Computed values

v2-sregTM predicts that Gd3RbK2S6 (gadolinium rubidium potassium sulfide) (space group C2/m, No. 12) has a hole mass (harmonic mean over directions) of 0.530 m_e and a largest spin moment on one atom of 6.795 μB.
r2SCAN+rVV10 predicts that ScInAlN$_{3}$ (space group P3m1) (remark: doubtful) has a hole mass (harmonic mean over directions) of 0.692 m_e.
r2SCAN+D3(BJ) gives MgGa$_{2}$HfO$_{6}$ (space group R3) (remark: doubtful) a hole mass (harmonic mean over directions) of 2.326 m_e.
GGA-PBEsol gives SnPbTi$_{2}$O$_{6}$ (space group P4mm) a hole mass (harmonic mean over directions) of 0.510 m_e, a shear modulus (Hill average) of 31.43 GPa, a Young's modulus (Hill average) of 82.66 GPa, an elastic constant C11 of 205.5 GPa and an elastic constant C12 of 93.21 GPa.
N12 predicts that FrRbK$_{2}$OI$_{2}$ (space group I4mm) (remark: doubtful) has a hole mass (harmonic mean over directions) of 2.203 m_e.
TASK predicts that ordered BaAl$_{1.5}$In$_{0.5}$O$_{4}$ (space group P3) (remark: doubtful) has a hole mass (harmonic mean over directions) of 3.095 m_e.
SCAN predicts that sodium hexafluorotantalate (NaTaF$_{6}$) (space group Fm$\bar{3}$m) (remark: doubtful) has a hole mass (harmonic mean over directions) of 5.234 m_e.
r2SCAN+D3(BJ)-ATM gives SrZnSeO$_{5}$ (space group C2/c) a hole mass (harmonic mean over directions) of 2.122 m_e.
GGA-PBEsol predicts that CdTiTeO$_{6}$ (space group P312) (remark: doubtful) has a hole mass (harmonic mean over directions) of 1.940 m_e.
r²SCAN predicts that Zn2Sn2P3Sb (space group C2) has a hole mass (harmonic mean over directions) of 0.134 m_e.
optPBE-vdW gives YLuCu$_{2}$Te$_{4}$ (space group P2/m) a hole mass (harmonic mean over directions) of 0.322 m_e.
GGA-PBEsol gives ordered Si$_{1.5}$Ge$_{0.5}$C$_{3}$ (space group Cm) a hole mass (harmonic mean over directions) of 0.373 m_e, a shear modulus (Hill average) of 113.7 GPa, a Young's modulus (Hill average) of 288.0 GPa, a highest zone-centre vibration of the computed cell of 948.2 cm⁻¹, a Poisson's ratio (Hill average) of 0.266 and a Vickers hardness (empirical estimate) of 17.17 GPa.
r²SCAN predicts that LiHfPtGa (space group F$\bar{4}$3m) has a hole mass (harmonic mean over directions) of 0.565 m_e.
GGA-PBEsol predicts that ordered Cs$_{2}$AuP$_{0.5}$As$_{0.5}$ (space group Amm2) has a hole mass (harmonic mean over directions) of 0.733 m_e, a shear modulus (Hill average) of 6.17 GPa, a Young's modulus (Hill average) of 16.64 GPa, a highest zone-centre vibration of the computed cell of 295.8 cm⁻¹, a Poisson's ratio (Hill average) of 0.349 and a longitudinal speed of sound in a polycrystal of 2.062 km/s.
LDA gives yttrium(III) selenide (Y$_{2}$Se$_{3}$) (space group R$\bar{3}$c) a hole mass (harmonic mean over directions) of 0.434 m_e.
rev-vdW-DF2 gives Ba$_{2}$MgS$_{2}$BrCl (space group I4mm) (remark: doubtful: the cell isn't fully relaxed) a hole mass (harmonic mean over directions) of 0.786 m_e and an energy of mixing from Ba2MgS2Br2 and Ba2MgS2Cl2 in the I4/mmm structure of 0.996 meV/atom.
GGA-PBEsol predicts that NaLu$_{2}$NbO$_{6}$ (space group R3) (remark: doubtful) has a hole mass (harmonic mean over directions) of 4.439 m_e.
TM gives BeCd$_{3}$Se$_{2}$Te$_{2}$ (space group C2) a hole mass (harmonic mean over directions) of 0.261 m_e and an energy of mixing from Be2SeTe and Cd2SeTe in the I-42d structure of 13.93 meV/atom.
r2SCAN+D3(BJ) predicts that GeBiTe$_{2}$Se (space group C2) has a hole mass (harmonic mean over directions) of 0.383 m_e, a highest zone-centre vibration of the computed cell of 299.9 cm⁻¹ and an energy of mixing from GeBiTe3 and GeBiSe3 in the P-31m structure of 7.464 meV/atom.
LDA (VWN) predicts that K$_{2}$SeCl$_{4}$ (space group I4/mmm) (remark: doubtful) has a hole mass (harmonic mean over directions) of 5.812 m_e.
r²SCAN predicts that FrCs$_{2}$I$_{2}$Br (space group Cm) (remark: doubtful) has a hole mass (harmonic mean over directions) of 1.857 m_e.
GGA-PBEsol predicts that RbB3S5 (space group P1) (remark: doubtful) has a hole mass (harmonic mean over directions) of 2.442 m_e.
GGA-PBEsol gives ordered In$_{0.4}$Al$_{0.6}$P (space group I$\bar{4}$m2) a hole mass (harmonic mean over directions) of 0.272 m_e, a shear modulus (Hill average) of 39.35 GPa, a Young's modulus (Hill average) of 101.2 GPa, an elastic constant C11 of 140.4 GPa and an elastic constant C12 of 36.24 GPa.
r²SCAN predicts that Ga$_{4}$Al$_{3}$Sb$_{7}$ (space group R3m) has a hole mass (harmonic mean over directions) of 0.119 m_e.